Computed values

| Formula | Symmetry | Functional | G-modulus [GPa] | Tensile modulus [GPa] |
|---|---|---|---|---|
| Ti5TaB9 | Cmcm | r²SCAN | 242.8 | 552 |
| MnO2 | P-31m | r²SCAN | 155 | 386 |
| La2MoO6 | Ccce | r²SCAN | 48 | 125 |
| NaBaAlWO6 | P1 | r²SCAN | 40 | 100 |